Calculated properties

At the r²SCAN+rVV10//rev-vdW-DF2 level, the reaction RhCp(CO)* → Rh(CO)* + (Cp)* on Si-terminated MnP-type RhSi(011) (axes b < a < c) (remark: this method puts whole depositions too far uphill) shows a reaction energy (each species adsorbed separately) of 0.39 eV.

According to r²SCAN ΔSCF on r²SCAN+rVV10 geometries, a C atom (in C4F3; bonded to F and 2 C) of reacted hexafluorobutadiene (split into C4F3 (on Si and Ti) and 3 × F (on Ti)) on clean C54 TiSi₂(001) surface (adsorbate coverage of 0.64 per nm²) (remark: its lab check passed, but had no case like this; the thin slab distorts; the surface is metastable, as it has a lower form; other products may be lower) has a core-level C 1s binding energy (from the Fermi level, calibrated to one measured line) of 286.12 eV.